Computed values

Formula  Space group  Case  Functional  Remark  Result
ordered Sc0.125Al0.875N  Cm, monoclinic  Ce at the Sc position, ordered alloy  r2SCAN  this charge state isn't settled  nearest-neighbour distance dNN of Ce (neighbour: N), charge +2 2.13 Å; displacement of Ce from the lattice site in charge state +2 0.17 Å
(110) MgF2  -  reaction Mg(THF)2* + 2 F* → Mg vacancy + MgF2(THF)2(g) at a top Mg atom (originally bonded to 5 F), cell area 1.58 nm²  r²SCAN+rVV10  not checked against measurements; a state may be metastable  desorption energy of the etching product 4.95 eV
ordered ZnSe0.25S0.75  P-43m, cubic  Nb at the Zn position, ordered alloy  r²SCAN with HSE06 band edges  less sure for a partly filled d or f shell; the host's gap may be too narrow  (2+/+) level relative to the valence band maximum 0.76 eV; (2+/+) level's depth below the conduction band minimum 2.28 eV; (+/0) level relative to the valence band maximum 2.53 eV; (+/0) level's depth below the conduction band minimum 0.50 eV
H-covered Ge(111) with one adatom bound to each topmost Ge  -  etch step (*Ge)2GeF2 + H2O(g) → (*Ge)GeF2(OH) + *GeH (H2O breaking the Ge-Ge back bond; once the site has reacted with 1 HF), in-plane cell area of 1.25 nm²  RPBE//r²SCAN+rVV10  not checked against measurements  adsorption energy of the pre-reaction complex (negative if exothermic) -0.01 eV; reaction energy ΔEr (product relative to isolated reactants) 0.61 eV
α-cristobalite SiO2(101) with 4.9 single silanols per nm²  -  band of the antisymmetric C-H stretch of CH3 bonded to C (mixed with the C-H stretch of CH2 bonded to C and N; 13 modes per cell) at the reacting site after the step O-H* + Hf(NEt2)4 → O-Hf(NEt2)3* + HNEt2, 1.6 nm² cell  rev-vdW-DF2  the product may have lower forms  average interatomic distance in the bonds that stretch 1.102 Å
(001)Ge/GeO2 structure (model no. 2)  -  O atom (bonded to 2 Ge at 1.77 to 1.80 Å with an angle of 134°; 3.5 Å from the defect's centre; 0.3 Å into the Ge from the interface) at a Ge dangling bond (backed by three Ge) (charge -1; 2.0 Å into the Ge from the interface) in a stack  r²SCAN ΔSCF on HSE06 geometries  atoms' shifts narrowly missed their lab check; one small model of the interface  O 1s core-level shift relative to the same atom in the defect-free structure -0.39 eV
*CH2CNHCH2 → *CH2CNHCH + *H over Ni(111)  -  -  harmonic transition-state theory on RPBE//rev-vdW-DF2  -  log10 k_fwd (s⁻¹) at 200 °C 8.2; log10 k_fwd (s⁻¹) at 300 °C 9.1; log10 k_fwd (s⁻¹) at 400 °C 9.8; lg(k_rev/s⁻¹) at 300 °C, site-normalised, unit coverages 7.9
diffusive transport of oxygen along the Σ5[001](310) symmetric tilt GB in niobium (bcc)  -  -  r2SCAN  this method missed its lab check  energy of substitutional O relative to the lowest-energy O configuration there 1.30 eV; E(O_i) − E(most stable O state there) 0.00 eV
Ni/Os(0001) (single adatom, B step, triangular microfacet)  -  -  transition-state theory on r²SCAN+rVV10  this method missed its lab check on barriers  ledge-diffusion hop rate per path along the step bottom at 25 °C 580 s⁻¹; ledge-diffusion hop rate per path along the step bottom at 100 °C 38000 s⁻¹; ledge-diffusion hop rate per path along the step bottom at 250 °C 4.5e+06 s⁻¹; ledge-diffusion hop rate per path along the step bottom at 400 °C 6.4e+07 s⁻¹
the reaction Si3H8* → SiH3SiH2SiH2* + H* on Ni/Si-terminated NiSi(010) (axes b < a < c)  -  -  RPBE//rev-vdW-DF2  not checked against measurements; an adsorbate has partly split  reaction energy for separately adsorbed reactants and products -0.84 eV
zincite (ZnO)  -  N at the O position, q = +1, 2 unpaired spins  r2SCAN  sensitive to a small gap between the defect's levels  on-site spring constant k_min of nitrogen in the most compliant direction 8.7 eV/Å²; on-site force constant of N along the intermediate principal axis 10.8 eV/Å²; on-site IFC of N (stiffest axis) 13.0 eV/Å²
gas-phase dissociative ionization e⁻ + CoCp(CO)(NMe3) → Co(CO)(NMe3)⁺ + Cp + 2 e⁻  -  -  ωB97M-V//ωB97X-D3(BJ)  not checked against measurements; the double hybrid and the other functionals disagree; a ground state's spin is unsure  thermochemical onset at 0 K 8.45 eV